At the SCAN level, Sc₃InO₆ in Pc, no. 7 shows a ΔE_mix vs. Pbcn In₂O₃ and Pbcn Sc₂O₃ of 9.967 meV/atom.